Task: estimate the PBEsol ΔSCF on r2SCAN+rVV10 geometries result for an N atom (in C12H33N4Zr; bonded to 2 C and Zr; one of 3 alike) of reacted Zr(NEtMe)4 (turned into C12H33N4Zr (with H from the slab, on O)) on α-quartz SiO2(0001) with 9.7 geminal silanols per nm² (coverage 0.70 per nm²) (remark: not checked against measurements; other products may be lower).
Answer: N 1s binding energy shift relative to N bonded to 2 C and Zr in gas-phase TEMAZ -0.07 eV